r2SCAN gives Na2AgAsS4 (I-4) a mean electron effective mass of 1.19 electron masses.
r2SCAN gives the indium gallium aluminum antimonide In2Ga2AlSb5 (Imm2) a mean electron effective mass of 0.03 electron masses.
TM gives LiLaTe2 (P3m1) (remark: doubtful: the cell isn't fully relaxed) a mean electron effective mass of 0.77 electron masses.
r²SCAN+SOC gives Rb2PoCl6 (Fm-3m) a mean electron effective mass of 1.46 electron masses.
AM05 gives scandium oxysulfide (P-3m1) a mean electron effective mass of 0.79 electron masses.
PBEsol gives magnesium molybdate (I41/amd) a mean electron effective mass of 1.54 electron masses.
PBEsol predicts that the magnesium zirconium oxide Mg2Zr3O8 (C2/m) (remark: doubtful) has a mean electron effective mass of 1.27 electron masses.
LDA gives Ca3NF3 (Pm-3m) a mean electron effective mass of 0.48 electron masses.
r2SCAN predicts that the scandium indium aluminum nitride Sc2In3AlN6 (Cmmm) has a mean electron effective mass of 0.17 electron masses.
mBEEF gives AlInBeSeS3 (P1) a mean electron effective mass of 0.29 electron masses.
r2SCAN gives the magnesium indium gallium oxide Mg3InGaO6 (R3m) a mean electron effective mass of 0.32 electron masses.
PBEsol gives the thallium palladium mercury bromide Tl2PdHgBr6 (C2/m) a mean electron effective mass of 1.29 electron masses.
r2SCAN gives MgPbSe2 (P-3m1) a mean electron effective mass of 0.28 electron masses.
GLLB-SC gives Ge5SnN8 (R-3m) a mean electron effective mass of 0.18 electron masses.
MN15-L predicts that BaPbS2 (Pm) has a mean electron effective mass of 0.33 electron masses.
PBEsol gives CdAg2SiTe4 (I-42m) (remark: doubtful: the gap is so narrow that the bands may be inverted) a mean electron effective mass of 0.04 electron masses.
LDA gives Tl2AlH5 (P4/mmm) a mean electron effective mass of 0.21 electron masses.
PBEsol+D3(BJ) predicts that CsRbLi4I6 (C2/m) has a mean electron effective mass of 0.29 electron masses.
r2SCAN gives TlMgInCl6 (P312) (remark: doubtful) a mean electron effective mass of 1.02 electron masses.
HISS gives CsYIn2Br5Cl (P1) (remark: doubtful) a mean electron effective mass of 1.05 electron masses.
PBEsol gives the cesium rubidium selenide Cs3RbSe2 (P-4m2) a mean electron effective mass of 0.32 electron masses.
PBEsol gives LiCaP (P63/mmc) a mean electron effective mass of 0.49 electron masses.
r2SCAN predicts that Sn2HgZnP3Sb (P1) (remark: doubtful: the gap is so narrow that the bands may be inverted) has a mean electron effective mass of 0.03 electron masses.
r2SCAN predicts that Na2BiIO6 (Fm-3m) has a mean electron effective mass of 0.30 electron masses.
HSE12 gives the Cs-Sr-Zn-Bi compound Cs2SrZnBi2 (P-4m2) a mean electron effective mass of 0.10 electron masses.
r²SCAN+D4 predicts that the potassium sodium silver telluride K3Na2AgTe3 (Amm2) has a mean electron effective mass of 0.20 electron masses.
r2SCAN gives Ca2PI (R3m) a mean electron effective mass of 0.67 electron masses.
r2SCAN predicts that Sc4SSe3Te2 (R3m) has a mean electron effective mass of 0.71 electron masses.
PBEsol gives the silver lead tin chloride Ag2PbSnCl6 (R3) a mean electron effective mass of 0.94 electron masses.
PBEsol gives LaScCu2O2Te2 (P4mm) a mean electron effective mass of 0.88 electron masses.
PBEsol gives strontium zinc oxide (P3121) a mean electron effective mass of 0.36 electron masses.
PBEsol+SOC gives La2CF2 (P-3m1) a mean electron effective mass of 0.66 electron masses.